{"compound": "HfTiAs", "space_group": "I4/mmm, #139", "system": "1 + 1 superlattice", "method": "r2SCAN meta-GGA", "DOS near EF (about ±0.4 eV) [states/eV per atom]": 0.722}
{"compound": "Pt2Pd2SiGe", "space_group": "P4/nmm, #129", "system": "2 + 2 superlattice", "method": "vdW-DF3-opt2", "DOS near EF (about ±0.4 eV) [states/eV per atom]": 0.213}
{"compound": "SrZnIn2Sn", "space_group": "I4mm, #107", "method": "HSE06 hybrid DFT", "DOS near EF (about ±0.4 eV) [states/eV per atom]": 0.236}
{"compound": "Ca4AgAuO6", "space_group": "C2/m, #12", "system": "2 + 2 superlattice", "method": "DFT (PBEsol)", "DOS near EF (about ±0.4 eV) [states/eV per atom]": 0.131}
{"compound": "Mg4NiPdAl2", "space_group": "P-3m1", "system": "2 + 2 superlattice", "method": "DFT-LDA", "remark": "doubtful: the k-mesh, or the interpolation on it, may be too coarse", "DOS near EF (about ±0.4 eV) [states/eV per atom]": 0.333}
{"compound": "TlSnBi", "space_group": "P3m1", "method": "DFT (PBEsol)", "DOS near EF (about ±0.4 eV) [states/eV per atom]": 0.499, "max. Γ phonon freq. (computed cell) [cm⁻¹]": 85.90}
{"compound": "Ti2Si", "space_group": "P4/nmm", "method": "DFT (PBEsol)", "DOS near EF (about ±0.4 eV) [states/eV per atom]": 0.871, "polycrystalline shear modulus in the Voigt-Reuss-Hill approximation [GPa]": 48.72, "Young's modulus (Voigt–Reuss–Hill average) [GPa]": 131.0, "elastic stiffness c11 [GPa]": 159.5, "elastic stiffness c12 [GPa]": 142.0, "elastic stiffness c13 [GPa]": 90.77}
{"compound": "IrGe", "space_group": "P6_3/mmc, #194", "method": "revTPSS", "DOS near EF (about ±0.4 eV) [states/eV per atom]": 0.345}
{"compound": "BaScN3", "space_group": "Pm-3m, #221", "method": "r2SCAN+SOC", "DOS near EF (about ±0.4 eV) [states/eV per atom]": 1.064}
{"compound": "Nb6TlIn", "space_group": "Pm-3, #200", "system": "1 + 1 superlattice", "method": "SG4", "DOS near EF (about ±0.4 eV) [states/eV per atom]": 1.317}
{"compound": "Cu4NiAg", "space_group": "Amm2", "method": "DFT (PBEsol)", "DOS near EF (about ±0.4 eV) [states/eV per atom]": 0.448}
{"compound": "HfFeAg4", "space_group": "F-43m, #216", "method": "HISS", "DOS near EF (about ±0.4 eV) [states/eV per atom]": 0.587, "spin polarization near the Fermi level [%]": -27.04, "maximum local spin moment [μB]": 3.359}
{"compound": "HfZrFeNi", "space_group": "Amm2, #38", "method": "r2SCAN meta-GGA", "DOS near EF (about ±0.4 eV) [states/eV per atom]": 0.817}
{"compound": "PtSiGe", "space_group": "P4/mmm, #123", "system": "2 + 2 superlattice", "method": "DFT (PBEsol)", "DOS near EF (about ±0.4 eV) [states/eV per atom]": 0.360}
{"compound": "Y2RuZnB", "space_group": "P4/mmm, #123", "method": "r2SCAN+SOC", "DOS near EF (about ±0.4 eV) [states/eV per atom]": 0.520}
{"compound": "V6GaIr", "space_group": "Pm-3, #200", "system": "1 + 1 superlattice", "method": "AM05", "DOS near EF (about ±0.4 eV) [states/eV per atom]": 0.983}
{"compound": "TaTiCo2", "space_group": "P4/mmm, #123", "system": "1 + 1 superlattice", "method": "DFT (PBEsol)", "DOS near EF (about ±0.4 eV) [states/eV per atom]": 1.297, "spin polarization near the Fermi level [%]": 2.70, "maximum local spin moment [μB]": 0.850}
{"compound": "BaSrSb4", "space_group": "Pm, #6", "system": "1 + 1 superlattice", "method": "MS-PBEl", "DOS near EF (about ±0.4 eV) [states/eV per atom]": 0.193}
{"compound": "CaLaCu2Si2Ge2", "space_group": "Amm2", "system": "1 + 1 superlattice", "method": "DFT (PBEsol)", "DOS near EF (about ±0.4 eV) [states/eV per atom]": 0.322}
{"compound": "Y2Hf4C3N3", "space_group": "P2/c, #13", "system": "2 + 2 superlattice", "method": "r2SCAN meta-GGA", "DOS near EF (about ±0.4 eV) [states/eV per atom]": 0.130}
{"compound": "A15 Cr3Ge", "method": "WC", "DOS near EF (about ±0.4 eV) [states/eV per atom]": 0.771}
{"compound": "SrNiRuGe2", "space_group": "I-4m2, #119", "method": "TM", "DOS near EF (about ±0.4 eV) [states/eV per atom]": 0.436}
{"compound": "CrGeO2", "space_group": "R-3m, #166", "method": "r2SCAN meta-GGA", "DOS near EF (about ±0.4 eV) [states/eV per atom]": 0.117, "spin polarization near the Fermi level [%]": 12.71, "maximum local spin moment [μB]": 2.874}
{"compound": "anti-CdI2-type dititanium oxide", "method": "BEEF-vdW", "DOS near EF (about ±0.4 eV) [states/eV per atom]": 0.423}